Calculated properties

## cleavage of the Si–C bond in SiF3-CH3, a molecular model of low-k organosilicate glass, by the F⁻ ion in water, 2 additional explicit H₂O, etchant at 1 mol L⁻¹, associative reaction path
ωB97M-V/SMD//B3LYP-D4 results
remark: this method missed its lab check
electronic complexation energy (reactant complex minus separated reactants): -13.8 kJ/mol
adduct-intermediate electronic energy measured from the reactants at infinite separation: -77.2 kJ/mol
electronic energy of the second transition state relative to the separated reactants (Si-O forms, Si-C breaks and H transfer): 55.1 kJ/mol
ΔE_elec of the product complex vs. separated reactants: -172.6 kJ/mol

## amorphous In-Ga-Zn-O (In:Ga:Zn = 2:1:3), Ga atom (bonded to 5 O; to 4 O without the defect; 3.16 Å from the defect) at an O vacancy holding one H (charge -1; as H on metal; the missing O was bonded to 1 In and 2 Zn; nearest metals Zn at 1.9 Å, Zn at 2.2 Å, In at 2.4 Å, In at 2.8 Å and Zn at 3.1 Å)
HSE06 on r²SCAN geometries results
remark: such values missed their lab check; a learned potential made the glass; it may ionize in a larger cell; metals trap two of the electrons, and in HSE06 such forms are almost never as stable as charge +1
C_Q (e²qQ/h) of ⁷¹Ga: 13.1 MHz

## bare tungsten(110), full inhibitor layer of isopropanol (bound by iPrOH → C3H7O* + ½ H2), 1.48 nm² slab cell, inhibitor loading 4.0 molecules/nm²
optB88-vdW//r²SCAN+rVV10 results
remark: r2SCAN+rVV10 missed its lab check on layers' densities and losses
mean energy of reaction per molecule: -1.69 eV
adsorption reaction energy of the weakest-bound molecule in the layer (negative = exothermic): -1.23 eV

## diamond-cubic Ge (Fd-3m), P on Ge's site next to a vacancy of Ge, at the measured lattice, charge -1
r²SCAN results
remark: such values missed their lab check; the ground state's spin is unsure; one k-point can split like atoms by about 0.3 eV
germanium 2p initial-state chemical shift in binding energy, referenced to the perfect host and averaged over the 2 atoms in the highest-valued of 3 distinct sets located 4.1 Å from the centre of the defect: -0.15 eV
defect-induced change in the 2p binding energy of one germanium atom 4.9 Å from the center of the defect (initial-state model, relative to the perfect crystal): -0.48 eV
defect-induced change in the 2p binding energy of one germanium atom 5.0 Å from the center of the defect (initial-state model, relative to the perfect crystal): -0.32 eV
initial-state Ge 2p core-level binding-energy shift relative to the perfect crystal, averaged over 2 atoms 5.7 Å from the defect center: -0.32 eV
defect-induced change in the 2p binding energy of one germanium atom 5.8 Å from the center of the defect (initial-state model, relative to the perfect crystal): -0.33 eV

## wurtzite BeO (P63mc), point defect N_O, neutral charge state, 1 unpaired electron, defect concentration 1 × 10²⁰ cm⁻³
r²SCAN + T-matrix and Boltzmann transport results
remark: this method missed its lab check; leaves out scattering by the defect's spin or reorientation
300 K lattice thermal conductivity k_⊥c: 210 W m-1 K-1
lattice thermal conductivity along the c axis at 300 K: 198 W m-1 K-1

## H3PO4-induced splitting of Sc(OH)F(H2O)-OSc(OH)2(H2O) (Sc2O3 model cluster) at its Sc–O bond under aqueous conditions, 3 added explicit waters, c(etchant) = 1 mol/L, via initial addition of the new group to the metal
ωB97M-V/SMD//B3LYP-D4 results
remark: this method missed its lab check; rough, as its top isn't a saddle; the metal has fewer neighbors than in many solids, so may react far more easily than its film; the metal may hold too few waters; ωB97M-V's barriers on metals are below measured ones; forms with a further bridge, which can be much lower, were left out
ΔG‡(25 °C, largest rise from reactants or any earlier minimum): 34.9 kJ/mol
decadic logarithm of the Eyring–Polanyi rate per bond in s⁻¹ at 25 °C with etchant at 1 mol dm⁻³: 6.7

## Ti(NMe2)4 adsorbed on hydroxylated hexagonal La2O3(0001), with 10.0 OH per nm², molecularly adsorbed at 0.83 per nm²
ωB97M-V//r²SCAN+rVV10 results
remark: not checked against measurements; one of several forms of this termination; the surface is metastable, as it has a lower form
E_ad (negative values indicate attraction to the surface): -1.22 eV

## ferroelectric LiNbO3 (R3c), Ru on Li's site, in the growth that favours it most, with chemical potentials relative to the elements of 0 eV for Ru and -2.89 eV for Li
r²SCAN with HSE06 band edges results
remark: an unsure finite-size correction; not checked against measurements
formation energy (charge +7, Fermi level at VBM): -12.54 eV
formation energy (charge +6, Fermi level at VBM): -11.91 eV
formation energy (charge +5, Fermi level at VBM): -11.15 eV
formation energy (charge +4, Fermi level at VBM): -10.25 eV

## amorphous Al2O3 with 7.2 OH groups/nm², O atom (bonded to H and C; donating an H bond to O) of intact adsorbed EtCOOH, adsorbate coverage of 0.90 per nm²
HSE06 ΔSCF on r²SCAN+rVV10 geometries results
remark: not checked against measurements; one small patch, and a learned potential made the glass; the surface is metastable, as it has a lower form
core-level O 1s binding-energy shift (relative to O bonded to H and C in gaseous EtCOOH): -0.93 eV

## the reaction CH2NC(CH2)N* → CH2CN* + CH2N* on Si-terminated NiSi2(111)
optB88-vdW//rev-vdW-DF2 results
remark: not checked against measurements
reaction energy for separately adsorbed reactants and products: 0.38 eV

## hydroxylated anatase TiO2(001) with 4.7 μ1-OH per nm², etch step HBr(g) → Br (on 1 Ti) + H (on 1 O) (HBr splitting its H-Br bond, starting over Ti and O), simulation cell with a 1.28 nm² cross-section parallel to the surface
HSE06-D3(BJ)//r²SCAN+rVV10 results
remark: not checked against measurements; other bonds change too
reaction energy ΔE for the same dissociation step (most stable product found relative to the isolated reactants, possibly bonded differently than in the equation): -0.63 eV

## clean (0001) surface of ruthenium, C atom (bonded to 3 H and C) of intact adsorbed EtSH, adsorbate coverage of 0.99 per nm²
RPBE ΔSCF on r²SCAN+rVV10 geometries results
remark: not checked against measurements; at best metastable, as a reacted form is lower
core-level C 1s binding-energy shift (relative to C bonded to 3 H and C in gaseous EtSH, after adding the adsorbate-free surface's work function): -0.81 eV

## amorphous InGaZnO4 quenched at 270 K/ps, O atom (bonded to 1 In and 2 Ga; 3.12 Å from the defect) at interstitial H (charge +1; as a hydroxyl; nearest metals Zn at 2.3 Å, Zn at 2.4 Å, Ga at 2.5 Å, Ga at 2.8 Å and In at 3.2 Å)
r²SCAN results
remark: such values missed their lab check; a learned potential made the glass
C_Q(¹⁷O): 3.90 MHz
η (EFG): 0.56

## the reaction Ru(Me-amd)2(CO)* → Ru(Me-amd)(CO)* + Me-amd* on Al-terminated RuAl(100), Me-amd: N,N'-dimethylacetamidinate
rev-vdW-DF2 results
remark: this method puts whole depositions too far uphill
reaction energy for separately adsorbed reactants and products: -0.76 eV

## protolytic ligand substitution of Rh(CH2CHCH2)3(g) with (CH3)3CNH2(g) that produces Rh((CH3)3CNH)(CH2CHCH2)2(g) and releases CH3CHCH2(g)
transition-state theory with Eckart tunneling on r²SCAN-D4//ωB97X-D3(BJ) results
remark: the same calculation in ωB97M-V missed its lab check on rates
log10 rate constant (cm3 molecule-1 s-1, 100 °C, high-P limit): -25.7
log10 rate constant (cm3 molecule-1 s-1, 200 °C, high-P limit): -23.7
log10 rate constant (cm3 molecule-1 s-1, 300 °C, high-P limit): -22.4
log10 rate constant (cm3 molecule-1 s-1, 400 °C, high-P limit): -21.5

## bare Mo(110), full inhibitor layer of butyltrihydroxysilane (bound by Si(nBu)(OH)3 → SiC4H11O3* + ½ H2), 1.54 nm² cell, 5.2 molecules per nm²
optB88-vdW//r²SCAN+rVV10 results
remark: r2SCAN+rVV10 missed its lab check on layers' densities and losses; its electronic state is in doubt; other bonds change too
adsorption reaction energy of the weakest-bound molecule in the layer (negative = exothermic): -1.03 eV

## pristine (10-10) facet of GaN, recoil ejection of N from the surface, kick 50° from the outward normal at a random open azimuth to the N atom, which has 3 N-Ga bonds to the surface and is outermost, 0.99 nm² cell at 0 K
HSE06 on r²SCAN geometries results
remark: not checked against measurements
unrelaxed removal energy of neutral N (all atoms fixed): 6.98 eV

## reaction Si(CH3)3(N(C(CH3)(NCH3))(CH3))* → Si(CH3)2(N(C(CH3)(NCH3))(CH3))* + CH3* on Ir(111)
optB88-vdW//rev-vdW-DF2 results
remark: not checked against measurements
reaction energy for separately adsorbed reactants and products: -1.11 eV

## zinc-blende ZnSe, point defect Ru_i
r²SCAN with HSE06 band edges results
remark: a lower state may be missing; less sure for a partly filled d or f shell; the host's gap may be too narrow
trap level E_t − E_v (+2/+1): 0.91 eV
trap depth E_c − E_t (+2/+1): 1.51 eV
trap level E_t − E_v (+1/0): 1.50 eV
trap depth E_c − E_t (+1/0): 0.92 eV

## amorphous indium zinc oxide with an atomic In:Zn ratio of 1:3, O atom (bonded to 3 In and 1 Zn; 3.40 Å from the defect) at interstitial H (charge -1; as a hydroxyl; nearest metals Zn at 2.3 Å, Zn at 2.5 Å, Zn at 2.6 Å, In at 2.7 Å and Zn at 3.0 Å)
LAK on r²SCAN geometries results
remark: such values missed their lab check; a learned potential made the glass; it may ionize in a larger cell; metals trap two of the electrons, and in HSE06 such forms are almost never as stable as charge +1
C_Q(¹⁷O): 3.13 MHz

## reaction Ti(CH3CH(CH3)OH)(CH3CH(CH3)O)3N* → Ti(CH3CH(CH3)O)3N* + CH3CH(CH3)OH* on N/Ti-terminated TiN(100)
optB88-vdW//rev-vdW-DF2 results
remark: the same calculation in rev-vdW-DF2 missed its lab check
E_TS − E_IS, with the adsorbed reactant as initial state: 0.49 eV

## adsorbed cyclo-CH2CH2CH2CH2CH2CH2 on the Si-terminated (210) surface of TiSi (indexed with b < c < a)
optB88-vdW//rev-vdW-DF2 results
remark: the same calculation in rev-vdW-DF2 missed its lab check on binding energies
G_ads (harmonic), 10 Pa, 200 °C: 0.46 eV
G_ads (harmonic), 10 Pa, 300 °C: 0.69 eV
G_ads (harmonic), 10 Pa, 400 °C: 0.92 eV

## TiOsP (P-62m), r2SCAN structure
PBEsol + Boltzmann transport with a constant mean free path results
remark: the same calculation in r2SCAN missed its lab check; so anisotropic that a polycrystal's value can lie far from the mean
apparent carrier concentration from the magnitude of the mean Hall coefficient at 295 K: 1.79 ×10²² cm⁻³
μ_H(295 K) per nm of mean free path: 2.34 cm²/Vs

## gallium dangling bond back-bonded to three nitrogen atoms near the interface of SiO2 on polar GaN faces, 0.7 Å into the GaN from interface 1, the Ga face, (0001), of GaN against SiO2, total charge 0, reaction: among the atoms of Ga• + HF, a step that breaks N-Ga, Ga-F and O-H and forms Ga-H, Ga-F and Ga-O
r²SCAN + harmonic transition-state theory results
remark: one path at one site in one model; a more direct path may be much lower; more than one step, with one saddle converged; only H's modes are counted, with one too many at the saddle; no tunnelling; not checked against measurements
forward-rate isotope ratio, H over D, at T = 125 °C: 4.7
forward-rate isotope ratio, H over D, at T = 400 °C: 2.1
reverse H/D kinetic isotope effect at 125 °C: 2.0
reverse H/D kinetic isotope effect at 400 °C: 1.4